compound  symmetry  system  method  remark  result
oxidation by aqueous Cl$_2$ of the Si–Si bond in silicon modeled as a Si(SiH$_3$)(OH)$_2$–SiH$_3$ cluster  -  3 additional explicit water molecules, 1 M etchant, single-step oxidation  ωB97M-V/SMD//B3LYP-D4  this method missed its lab check  effective activation Gibbs energy at 25 °C (maximum rise above the lowest preceding minimum, reactants included) 68.9 kJ/mol; log10 k (Eyring, per bond, k in s⁻¹, 25 °C, 1 M etchant) 0.7; log10 k$_{Eyring}$ (second order, per bond, k in L mol⁻¹ s⁻¹, dilute limit, 25 °C) 0.7
monoclinic HfO$_2$  -  Te$_{O}$, charge -1, spin 1/2, on the O site with 3 Hf at a mean 2.08 Å, about C1 symmetry, nucleus: Hf with 7 O at 2.05 to 2.28 Å, 5.45 Å from the atom with the most spin  HSE06  hardly checked against measurements for such a metal; the orbital term is left out, and may be large; the isotropic part lacks core polarization  A$_{iso}$(¹⁷⁷Hf) 8.70 MHz; ¹⁷⁷Hf dipolar HFC A$_{dip}$ (A∥ = A$_{iso}$ + 2A_dip) -0.24 MHz
amorphous ternary oxide containing indium and zinc in a mole ratio of 1 to 5  -  O atom (neighbours Zn at 1.93 Å (which has 4 O), Zn at 1.97 Å (4 O), In at 2.08 Å (5 O)), quenched structure 1, no defects, broadening of 1 eV, energy axis shifted so the ZnO peak matches experiment  LAK with a full core hole on r2SCAN geometries  not checked against measurements; a learned potential made the glass  X-ray absorption cross-section σ at O K-edge peak 1 of 3 1.07 Mb; O K-edge XAS intensity at the top of peak 2 of 3 (as a cross section) 0.47 Mb; peak absorption cross section σ$_{peak}$ at the oxygen K edge (3rd peak out of 3) 0.46 Mb
β-Ga2O3  C2/m  Os on Ga's site, on the Ga site with 6 O neighbours at a mean 2.00 Å, net spin 3 μB at charge +2 and 2 μB at charge +1  r²SCAN  the host also self-traps holes; such barriers missed their lab check, and real ones can be far lower  hole capture barrier E$_b$ (classical, CCD, initial charge state q = +1) 0.06 eV; Marcus hole-capture barrier, q = +1 0.05 eV
Si diffusion along the Σ7 (321)[-111] symmetric tilt grain boundary in fcc Ir  -  -  GGA-PBEsol  the same calculation in r2SCAN missed its lab check  diffusion barrier of the Si_IrV_Ir pair along [-111] 1.24 eV; diffusion barrier of the Si_IrV_Ir pair along [1-45] 1.40 eV; E$_m$^[-111] (Si interstitial/interstitialcy) 2.51 eV; E$_m$^[1-45] (Si interstitial/interstitialcy) 2.89 eV
amorphous In-Ga-Zn oxide (In:Ga:Zn = 3:1:2)  -  O atom (neighbours Ga at 1.82 Å (which has 4 O), Zn at 1.91 Å (4 O), In at 2.13 Å (6 O)), defect-free, quenched sample 7, 1 eV broadening, energy scale calibrated to ZnO's measured peak  r2SCAN with half a core hole  such values missed their lab check; a learned potential made the glass  E$_{onset}$ (O K-edge, σ = 0.25 Mb) 532.11 eV; center of mass of the O K-edge XAS spectrum between 528 and 548 eV 538.79 eV; O K-edge XAS peak position (1st of 2 peaks) 534.6 eV; O K-edge NEXAFS peak energy (2nd peak out of 2) 536.9 eV
H-covered Si(001)-2×1  -  reaction GeH3SiH3(g) + H* → GeH3* + SiH4(g) (exchange with a surface group; the molecule's Ge atom gives one of its own H atoms to the leaving group, and takes the surface's) at a surface Si atom, 2.36 nm² cell  transition-state theory on r2SCAN+rVV10  not checked against measurements  log10 of the rate constant (s⁻¹) for reaction from the adsorbed state at 800 °C 6.0
m-ZrO$_2$(010) with TiN(001) top and bottom electrodes and 5.5 additional O atoms per nm²  -  N atom (bonded to 1 B at 1.44 Å and 5 Ti at 2.12 to 2.43 Å; bonded to the added B; in the electrode's outer plane) at interstitial B (1.2 Å outside the electrode's outer plane) in a stack  PBEsol ΔSCF on r2SCAN geometries  atoms' shifts narrowly missed their lab check; one small model of the interface; includes a wider rearrangement of the stack  Fermi-level-referenced N 1s binding energy (calibrated with one measured line) 397.24 eV; shift in the nitrogen 1s binding energy from its average in the interior of the electrode in the structure without the defect -0.16 eV; N 1s ΔBE (initial-state part, ref. mean BE inside the electrode without the defect) -0.54 eV; ΔE$_B$(N 1s), final-state component, with zero at the mean line inside the electrode of the defect-free stack 0.38 eV
product complex of the gas-phase protolysis Pt(MeCp)(CH3)3 + HBr → Pt(CH3)3Br + MeCpH  -  singlet; MeCpH: 1-methylcyclopentadiene  ωB97X-D3(BJ)  -  scissile Pt–C bond distance 2.47 Å; MBO(Pt–C) for the bond broken during the reaction 0.48; scissile H–Br bond distance 5.21 Å; MBO(H–Br) for the bond broken during the reaction 0.00; distance between the Pt and Br atoms that become bonded in the reaction 2.51 Å; MBO(Pt–Br) for the bond formed during the reaction 0.66
Zn_i near the amorphous SiO$_2$/amorphous InGaZnO$_4$ interface, model 2  -  0.7 Å deep in the amorphous SiO$_2$ measured from interface #1, number of O bonds 4 for charge +2 e and 4 for charge 0 e  HSE06  one site in one model  net spin magnetic moment in charge state +2 0.00 Bohr magnetons; Zn–O bond length, the shortest bond of the Zn atom, in charge state +2 1.928 Å; net atomic charge on the Zn atom from IAO population analysis, charge state +2 1.55 e
amorphous ternary oxide containing gallium and zinc in a mole ratio of 5 to 1  -  O atom (of a hydroxyl; neighbours Ga at 1.84 Å (which has 4 O), Ga at 1.89 Å (5 O); H at 1.044 Å; 1.04 Å from the defect) at interstitial H (charge +1; as a hydroxyl; nearest metals Ga at 2.3 Å, Ga at 2.4 Å, Zn at 2.4 Å, Ga at 2.7 Å and Ga at 2.8 Å), broadening of 1 eV, energy axis shifted so the ZnO peak matches experiment  r2SCAN with half a core hole  not checked against measurements; a learned potential made the glass  X-ray absorption cross-section σ at O K-edge peak 1 of 2 1.49 Mb; O K-edge XAS intensity at the top of peak 2 of 2 (as a cross section) 1.55 Mb
the gas-phase dissociative ionization e⁻ + TiCl4(NH3) → TiCl4 + NH3⁺ + 2 e⁻  -  -  CCSD(T)//ωB97X-D3(BJ)  not checked against measurements; some of this molecule's thresholds have a large triples correction  0 K thermochemical threshold energy 10.80 eV
amorphous ternary oxide containing gallium and zinc in a mole ratio of 2 to 1  -  Zn atom (bonded to 3 O; 3.98 Å from the defect) at an O vacancy holding one H (charge +1; as H on metal; the missing O was bonded to 2 Ga and 1 Zn; nearest metals Ga at 1.9 Å, Zn at 2.0 Å, Ga at 2.5 Å, Ga at 2.5 Å and Zn at 3.5 Å)  r²SCAN  not checked against measurements; a learned potential made the glass; includes a lasting rearrangement of the glass; without the cell's charged background, about 0.2 eV higher per unit of positive charge; with the core hole its sign may differ  initial-state ΔBE(Zn 1s) vs. the Zn mean in the defect-free film 0.89 eV; initial-state Zn 1s core-level binding energy shift relative to the same atom in the defect-free structure 0.12 eV
amorphous In-Ga-Zn-O (In:Ga:Zn = 2:1:3)  -  In atom (bonded to 5 O and 1 H; to 5 O without the defect; 2.20 Å from the defect) at an O vacancy with one H 3.6 Å away (charge -1; as H on metal; the missing O was bonded to 1 In, 2 Ga and 1 Zn; the metals nearest to the vacant site are Ga at 1.3 Å, In at 1.7 Å, Zn at 2.7 Å, Ga at 3.1 Å and Zn at 3.3 Å)  r²SCAN  such values missed their lab check, which had only other elements; a learned potential made the glass; metals trap two of the electrons, and in HSE06 such forms are almost never as stable as charge +1  ¹¹⁵In quadrupole coupling C_Q (eQV_zz/h) 166 MHz; EFG asymmetry parameter η 0.12
uncovered (111) face of aluminum  -  surface Al atom (bonded to 9 Al, and to W of the adsorbate; 0.1 Å below the adsorbate-free surface's top heavy atom) beside the adsorbed product of the step WF5* → WF4* + F* (earlier: WF6 dissociates at its bond to F), adsorbed at a surface density of 0.91 × 10¹⁴ per cm²  r2SCAN ΔSCF on r2SCAN+rVV10 geometries  its lab check passed, but had no case like this; not fully relaxed in its magnetic state; may be in another magnetic state; the product may have lower forms  Al 2p3/2 core-level binding energy relative to E$_F$ (calibrated against one experimental peak) 72.35 eV; ΔE$_B$(Al 2p3/2) relative to the substrate line -0.30 eV; initial-state component of the Al 2p3/2 binding energy shift with respect to the substrate line -0.36 eV; final-state component of the Al 2p3/2 CLS (referenced to the substrate line) 0.06 eV
gaseous Ti(CF3)4⁺  -  doublet, in loosely held pieces, cation of: tetrakis(trifluoromethyl)titanium  ωB97X-D3(BJ)  DFT may falsely share the charge between the ion's pieces  Hirshfeld charge of the titanium atom 0.51 e; Hirshfeld atomic spin population of titanium 0.75
monolayer of WS2  -  one impact of a neutral 15 eV Ar atom, incident along the normal, aimed at a point 0.1 Å from the middle of the widest gap between the top atoms, on a line that passes 1.73 Å from S at the top and 1.87 Å from S at the top, slab at 0 K, at the moment of the greatest force on the projectile  PBEsol on r2SCAN geometries  not checked against measurements; one trajectory, not a mean  potential energy V (zero for the slab at rest with the projectile far away) 7.72 eV
(101) surface of α-cristobalite SiO$_2$ with a single-silanol density of 4.9 nm⁻²  -  C atom (in a molecule with no bond to the surface; bonded to 2 H, C and S; one of 2 alike) of intact adsorbed Et2S, adsorbed at a surface density of 0.61 × 10¹⁴ per cm²  HSE06 ΔSCF on r2SCAN+rVV10 geometries  its lab check passed, but had no case like this  C 1s BE (vs. E$_{vac}$ of the adsorbate-free surface, one-point calibration to experiment) 290.77 eV
one strontium atom on free-standing monolayer 1H-MoTe$_2$ with one molybdenum vacancy  -  -  r2SCAN+rVV10  not checked against measurements; leaving the opening costs more  ΔE‡ for passage through the sheet from the most stable site 2.33 eV
zinc-blende CdTe  F-43m  Re$_{Cd}$  DD-RSH-CAM  spin-orbit coupling matters here, and is left out; less sure for a partly filled d or f shell  donor level (+1/0) above E$_v$ 0.74 eV; donor level (+1/0) below E$_c$ 1.22 eV
initially bare tetragonal SrTiO3(001), TiO2-ended, after adsorbing 2.5 HF per nm²  -  1.21 nm² cell  r2SCAN+rVV10  a rebuilt layer, which a real surface needn't reach  vacuum level shift relative to the unmodified surface, referenced to the electrostatic potential deep in the slab 0.61 eV
α-Al$_2$O$_3$  R-3c  V$_{Al}$–Ca$_{Al}$ pair, spin-1/2 center with charge -3 and roughly C1 symmetry  r2SCAN on HSE06 geometries  -  net unpaired spin on all aluminum atoms combined 0.00 electrons; net unpaired spin on all calcium atoms combined 0.01 electrons; net unpaired spin on all oxygen atoms combined 0.99 electrons
uncovered (111) face of rhodium  -  band of the umbrella of CH3 bonded to N (2 modes per cell) at the reacting site before the step NMe2* + H* → HNMe2 (earlier: HNMe2 dissociates at a bond to H), cell covering 1.0 square nanometres  rev-vdW-DF2  not checked against measurements  infrared band strength per cell for out-of-plane polarisation 1.9 km/mol
reaction HCOOH* + Cl* → HCOO* + HCl* on Mo(321) precovered with 7.2 Cl per nm²  -  1.11 nm² of surface per periodic cell  optB88-vdW//rev-vdW-DF2  the same calculation in rev-vdW-DF2 missed its lab check on clean surfaces' barriers; the barrier may be too high, as the path starts above the reactants' lowest state; the layer rearranges into a higher form than its reference, and a lower one may exist; it binds differently on the clean surface  ΔE$_{TS}$ relative to the clean surface (gas-phase reference for both) 1.81 eV